First-principles data

We ran optB88-vdW on a neutral Sr vacancy (site 1 of 7) in BaSr15 [P4/mmm] (32-atom cell, Sr-rich) (remark: doubtful: it includes the strain energy of another functional's geometry) and found that its formation energy is 1.10 eV.

We ran rev-vdW-DF2 on Ag5Cu4 [P31m] (remark: doubtful: it includes the strain energy of another functional's geometry) and found that its ΔH_f is 0.10 eV per atom.

We ran DFT (r2SCAN) on Cu incorporated on the Ga sublattice (CuGa) in CaRh2GaSi [P4/nmm, tetragonal] (1-in-6 replacement) and found that its D(E) averaged from about 0.4 eV below to about 0.4 eV above E_F is 0.336 states/eV per atom.

When a PbSnS2(010) slab [C2/m, monoclinic] (8.2 Å thin film) is calculated with DFT (PBEsol), the surface formation energy is 0.24 J/m^2.

We ran r²SCAN+SOC on the (11-20) surface of LaPdAuIn [R3m] (7.1 Å film) and found that its D(E) averaged from about 0.2 eV below to about 0.2 eV above E_F is 0.540 states/eV per atom.

When a BaS2(010) slab [C2/c, monoclinic] (4.7 Å thin film) is calculated with HSE06@PBE, the IP is 5.86 eV.

We ran DFT (r2SCAN) on Zn incorporated on the Cu sublattice (ZnCu) in stannite Cu2CdGeSe4 [I-42m, tetragonal] (1-in-8 replacement) and found that its lattice parameter a is 5.804 Å, its c-axis length is 11.15 Å, its mean distance between the dopant and its 4 nearest neighbours is 2.472 Å and its relative variation of the volume per atom is 1.719 %.

When the (10-10) surface of GdCd3 [P63/mmc] (11.4 Å film) is calculated with HSEsol (remark: doubtful), the D(E) averaged from about 0.2 eV below to about 0.2 eV above E_F is 0.551 states/eV per atom.

When a LiCl(11-20) slab [P63/mmc, hexagonal] (10.6 Å thin film) is calculated with PET-OMat-S+D3(BJ) (machine-learned potential), the surface formation energy is 0.53 J/m^2.

When SrPtZn [Pnma] is calculated with SevenNet-l3i5 (machine-learned potential) (remark: without LO-TO splitting), the maximum zone-center phonon frequency (no LO-TO splitting) is 154 cm⁻¹.

When Bi incorporated on the Nb sublattice (BiNb) in A15 Nb3Au (1-in-24 replacement) is calculated with r²SCAN+D3(BJ)-ATM, the D(E) averaged from about 0.4 eV below to about 0.4 eV above E_F is 1.015 states/eV per atom.

When Mg3Hf2TaN6 [C2/m, monoclinic] is calculated with SOGGA, the D(E) averaged from about 0.4 eV below to about 0.4 eV above E_F is 0.162 states/eV per atom.

We ran N12 on the (110) surface of AgCu2Zn3 [P4/mmm] (8.0 Å film) (remark: doubtful) and found that its D(E) averaged from about 0.2 eV below to about 0.2 eV above E_F is 0.405 states/eV per atom.

We ran DFT (PBEsol) on a Ti4Co3(0001) slab [P63/m, hexagonal] (10.5 Å thin film) and found that its surface formation energy is 2.39 J/m^2.

We ran SG4 on a neutral Ti-site vacancy (VTi) (site 2 of 3) in HfTi6SiC4 [P-6m2, hexagonal] (supercell size: 48 atoms, reference: pure elements) (remark: doubtful: it includes the strain energy of another functional's geometry) and found that its formation energy is 5.15 eV.

When NbWIrO9 [P3, trigonal] is calculated with hybrid DFT (HSE06), the D(E) averaged from about 0.4 eV below to about 0.4 eV above E_F is 0.247 states/eV per atom.